Calculated properties

| Crystal | Symmetry | Case | Theory | Work function [eV] |
|---|---|---|---|---|
| WB4 | P63/mmc, #194 | (10-11) face, B-terminated, with 2 B beneath | r²SCAN | 5.11 |